{"formula": "bare monoclinic HfO2(-111)", "case": "Si atom (in SiH3; bonded to 3 H, and to O of the surface) of reacted Si2H6 (split into SiH3 (on O) and SiH3 (on Hf)), coverage 0.76 per nm²", "xc": "r²SCAN ΔSCF on r²SCAN+rVV10 geometries", "remark": "its lab check passed, but had no case like this; other products may be lower", "silicon 2p3/2 ionisation energy referred to the adsorbate-free surface's vacuum level after calibration against a single measured line [eV]": 106.94}
{"formula": "gas-phase reaction WCl5 + cyclo[NHSiH2NHSiH2] → W(NHSiH2NHSiH2Cl)Cl4", "case": "second reactant: a molecular model of a silazane ring of two Si; surface modeled: silicon nitride", "xc": "r²SCAN-D4//ωB97X-D3(BJ)", "remark": "not checked against measurements; a structure keeps a stray imaginary mode; strong spin-orbit coupling is left out", "enthalpic barrier at 298 K from infinitely separated reactants along the doublet reaction path [kJ/mol]": -58.5}
{"formula": "gas-phase dissociative electron attachment e⁻ + AsMe2 → AsMe + CH3⁻", "xc": "PBE0-D3(BJ)//ωB97X-D3(BJ)", "remark": "not checked against measurements", "thermochemical threshold at 0 K [eV]": 2.61}
{"formula": "Si", "case": "Ti_Si, charge -1, spin 1/2, about D2d symmetry, nucleus: Si with 4 Si at 2.33 to 2.36 Å, 3.89 Å from the atom with the most spin, mean of 8 alike", "xc": "r²SCAN on HSE06 geometries", "remark": "sensitive to the k-mesh; the isotropic part lacks core polarization", "isotropic HFCC of ²⁹Si [MHz]": -37.4, "silicon-29 dipolar hyperfine coupling constant (A∥ − A_iso)/2 [MHz]": -0.38}
{"formula": "free pair of neutral sodium and cobalt atoms", "case": "lowest-lying state found, measured from the free-atom dissociation limit", "xc": "scalar-relativistic r²SCAN", "remark": "not checked against measurements; r2SCAN's free Co atom has a configuration that isn't the lowest in CCSD(T)", "interaction energy at a separation of 1.4 Å [eV]": 7.426, "interaction energy at a separation of 1.5 Å [eV]": 4.629, "interaction energy at a separation of 1.6 Å [eV]": 2.805, "interaction energy at a separation of 1.8 Å [eV]": 0.692, "interaction energy at a separation of 2 Å [eV]": -0.399, "interaction energy at a separation of 2.2 Å [eV]": -0.964}
{"formula": "AlMe3 adsorbed on bare anatase TiO2(001)", "case": "coverage 0.78 per nm², intact", "xc": "ωB97M-V//r²SCAN+rVV10", "remark": "not checked against measurements; the real surface's reconstruction is left out; counts from the monomer, though the vapour can be largely dimers; at best metastable, as a reacted form is lower in r2SCAN+rVV10; a bond of the surface opens", "ΔE_ads (negative means binding) [eV]": -2.47}
{"formula": "amorphous organosilica (SiCOH) with a quarter of its siloxane linkages replaced by Si-CH2-Si (represented by Si32C16O48H32)", "case": "one NO molecule, static, min.-energy site, 1 cell, d(center–nearest atom) = 2.94 Å in pristine glass, min. contact d(N···H) = 2.64 Å", "xc": "r²SCAN+rVV10", "remark": "the glass is a bond-switching model; the search can miss sites where the gas takes an electron or reacts", "molecular Bader charge [e]": -0.02, "fraction of the gas-phase spin moment remaining localized on the molecule": 0.99, "bond length of the molecule [angstrom]": 1.166, "largest single-atom displacement of the glass network [angstrom]": 0.17, "distortion energy of the glass matrix [eV]": 0.01}
{"formula": "gaseous ReO2Cl", "case": "name: chlorodioxorhenium", "xc": "B2GP-PLYP-D3(BJ)//ωB97X-D3(BJ)", "remark": "not checked against measurements; spin-contaminated", "first vertical ionization energy [eV]": 10.39}
{"formula": "amorphous In-Zn-O with In:Zn = 2:1", "case": "In atom (neighbours O at 2.06, 2.07, 2.10, 2.10 and 2.33 Å; H at 2.29 Å; nearest metal Zn at 3.19 Å; 2.17 Å from the defect) at an O vacancy holding two H (charge +1; as two H on metals; the missing O was bonded to 3 In and 1 Zn; nearest metals In at 2.2 Å, In at 2.2 Å, In at 2.5 Å, Zn at 2.6 Å and In at 3.3 Å)", "xc": "DFT-r2SCAN", "remark": "a learned potential made the glass; the structure isn't a minimum in HSE06; this method's Ga and In couplings were 30 to 70% too small in two measured radicals; the isotropic part lacks core polarization; this form is never the stable one in HSE06", "isotropic hyperfine constant A_iso of ¹¹⁵In [MHz]": -83.0, "weakest principal hyperfine coupling to the indium-115 nucleus [MHz]": -73.0, "A_mid(¹¹⁵In) (hyperfine principal value of intermediate magnitude) [MHz]": -88.0, "principal value of A(¹¹⁵In) with the largest magnitude [MHz]": -89.0}
{"formula": "cubic diamond (C)", "case": "C_i, charge -1, spin 1/2, about C2v symmetry, nucleus: C with 4 C at 1.50 to 1.55 Å, 3.53 Å from the atom with the most spin, mean of 4 alike", "xc": "DFT-HSE06", "smallest-magnitude principal value of the ¹³C hyperfine tensor [MHz]": 10.7, "middle principal component of the carbon-13 HFC tensor (ordered by magnitude) [MHz]": 10.9, "A(¹³C) principal value (largest in magnitude) [MHz]": 14.5, "core-polarization contribution to the ¹³C isotropic hyperfine coupling constant [MHz]": -0.76}
{"formula": "non-crystalline Ta2O5 with 4.7 surface OH groups per square nanometer", "case": "reaction O-H* + Ru(EtCp)2 → O-Ru(EtCp)* + EtCpH (Ru(EtCp)2 = bis(ethylcyclopentadienyl)ruthenium) at a full inhibitor layer of aniline (bound by aniline + OH* → C6H6N* + H2O; 3.9 per nm²), less one molecule per cell,, 1.27 nm² surface unit cell, gas-phase pressure of 10 Pa", "xc": "transition-state theory on ωB97M-V//r²SCAN+rVV10", "remark": "not checked against measurements; crowded by its periodic images; from a constrained structure, not a true saddle; one patch of a glass that a learned potential made; the product can fall back, so it assumes a further step that takes 1 s; the slab has a lower form; with estimated vibrations", "log10(r_net / s⁻¹) per site at 150 °C, competing reactions neglected": -20.7, "log10(r_net / s⁻¹) per site at 250 °C, competing reactions neglected": -17.1, "log10(r_net / s⁻¹) per site at 350 °C, competing reactions neglected": -13.6}
{"formula": "bare, unpassivated amorphous InGaZnO4", "case": "C atom (in a molecule with no bond to the surface; bonded to H and 3 F) of intact adsorbed CHF3, adsorbate coverage of 0.86 per nm²", "xc": "r²SCAN+rVV10", "remark": "one small patch, and a learned potential made the glass", "C–H bond length [angstrom]": 1.09, "smallest bond length d(C–F) [angstrom]": 1.32, "distance from C to its farthest bonded F neighbor [angstrom]": 1.39, "height above the topmost non-hydrogen atom of the adsorbate-free surface [angstrom]": 0.9}